Simulation summary

PbHg<sub>4</sub>S<sub>5</sub> (Imm2, #44) by hybrid DFT (HSE06) → E<sub>f</sub> -0.26 eV atom⁻¹
MgCd2S3 (Immm) by DFT (PBEsol) → E<sub>f</sub> -0.86 eV atom⁻¹
AgCuGa<sub>2</sub>Te<sub>2</sub>S<sub>2</sub> (C2, #5) by r²SCAN+SOC (remark: doubtful: it includes the strain energy of another functional's geometry) → E<sub>f</sub> -0.46 eV atom⁻¹
MoVP (P-62m, #189) by DFT (PBEsol) → E<sub>f</sub> -0.66 eV atom⁻¹